First-principles data

When Mn2AlSi (space group I4/mmm) is calculated with HSE, the electronic density of states near the Fermi level (within about 0.2 eV) is 0.306 states/eV per atom, the spin polarisation in the vicinity of the Fermi level is -35.60 % and the maximum site-projected spin moment is 3.312 Bohr magnetons.

When a slab cut parallel to the (001) plane of ScHfAg (approximately 12 Å in thickness, {001}-oriented with respect to the parent tetragonal axes) is calculated with LDA, the electronic density of states near the Fermi level (within about 0.2 eV) is 1.686 states/eV per atom.

We ran r²SCAN on Co2AlSi (space group No. 225) and found that its electronic density of states near the Fermi level (within about 0.2 eV) is 0.250 states/eV per atom, its mean Fermi speed is 7.217 10⁵ m/s, its spin polarisation in the vicinity of the Fermi level is 56.10 %, its Voigt–Reuss–Hill shear modulus is 123.2 GPa, its Hill Young's modulus EH is 311.8 GPa and its second-order elastic constant C11 is 349.1 GPa.

We ran GGA-PBEsol on a slab cut parallel to the (0001) plane of nickel selenide (NiSe) (~8 Å thick, outermost Se replaced by Te) and found that its electronic density of states near the Fermi level (within about 0.2 eV) is 0.800 states/eV per atom.

We ran GGA-PBEsol on a (110)-oriented Ta3NbMn2 surface (space group No. 123) (film 8.7 angstroms in thickness) and found that its electronic density of states near the Fermi level (within about 0.2 eV) is 1.070 states/eV per atom.

When a (001)-oriented Y3Te2Se surface (space group No. 139) (film 9.1 angstroms in thickness) is calculated with GAM, the electronic density of states near the Fermi level (within about 0.2 eV) is 0.351 states/eV per atom.

When a (100)-oriented Zr2Ti2BiSb surface (space group No. 107) (film 7.9 angstroms in thickness) is calculated with LDA, the electronic density of states near the Fermi level (within about 0.2 eV) is 1.286 states/eV per atom.

We ran LDA on Zr2N (space group No. 164) and found that its electronic density of states near the Fermi level (within about 0.2 eV) is 1.030 states/eV per atom and its mean Fermi speed is 2.531 10⁵ m/s.